DFT results

compound, symmetry, functional, result
cobalt niobate (CoNb₂O₆), "C2/m, no. 12", r2SCAN+U shifted to the HSE06 gap, refractive index for 589 nm light polarised parallel to the b-axis 2.31; index of refraction at 589 nm for light polarized 42° from the c-axis 2.51; refractive index for 589 nm light polarised at an angle of 20° to the a-axis 2.64
Fe₉Ti₇O₂₄, "P1, no. 1", r2SCAN+U shifted to the HSE06 gap, principal refractive index at 589 nm (33° from b) 2.45; refractive index for 589 nm light polarised at an angle of 20° to the a-axis 2.59; index of refraction at 589 nm for light polarized 43° from the c-axis 2.62
RbFeSbF₆, "P1, no. 1", r2SCAN+U shifted to the HSE06 gap, refractive index for 589 nm light polarised at an angle of 25° to the a-axis 1.55; principal refractive index at 589 nm (49° from b) 1.61; index of refraction at 589 nm for light polarized 13° from the c-axis 1.63
RbPbGaF₆, "P312, no. 149", r2SCAN shifted to the HSE06 gap+SOC, refractive index for 589 nm light polarised normal to the c axis 1.54; RI at 589 nm (along c) 1.50
ordered Mg₀.₇₅Hg₀.₂₅Br₂, "R3̄m, no. 166", r2SCAN+rVV10 shifted to the HSE06 gap, refractive index for 589 nm light polarised normal to the c axis 2.00; RI at 589 nm (along c) 1.95
YCrWO₆, "Pna2₁, no. 33", r2SCAN+U shifted to the HSE06 gap, refractive index along the a axis at 589 nm 2.22; refractive index for 589 nm light polarised parallel to the b-axis 2.26; RI at 589 nm (along c) 2.34
NaCuSc2Se4, Cmcm, r2SCAN shifted to the HSE06 gap, refractive index along the a axis at 589 nm 3.16; refractive index for 589 nm light polarised parallel to the b-axis 3.23; RI at 589 nm (along c) 3.28
In₅P₃S₃, "Pmm2, no. 25", r2SCAN+rVV10 shifted to the HSE06 gap, refractive index along the a axis at 589 nm 2.93; refractive index for 589 nm light polarised parallel to the b-axis 2.99; RI at 589 nm (along c) 2.98
NaTiVF₆, "C2/c, no. 15", r2SCAN+U shifted to the HSE06 gap, index of refraction at 589 nm for light polarized 5° from the c-axis 1.47; refractive index for 589 nm light polarised parallel to the b-axis 1.52; refractive index at 589 nm for light polarized almost perpendicular to the bc plane 1.52
NiMnO₂F₂, "P2/c, no. 13", r2SCAN+U shifted to the HSE06 gap, refractive index for 589 nm light polarised at an angle of 19° to the a-axis 2.09; refractive index for 589 nm light polarised parallel to the b-axis 2.09; index of refraction at 589 nm for light polarized 19° from the c-axis 2.34
C₈H₆Br₂CuN₂, "C2/m, no. 12", r2SCAN+rVV10 shifted to the HSE06 gap, refractive index for 589 nm light polarised at an angle of 34° to the a-axis 1.94; refractive index for 589 nm light polarised parallel to the b-axis 2.14; index of refraction at 589 nm for light polarized 52° from the c-axis 2.23
AgFe2GaTe4, I-42m, r2SCAN+rVV10 shifted to the HSE06 gap, refractive index for 589 nm light polarised normal to the c axis 3.37; RI at 589 nm (along c) 3.43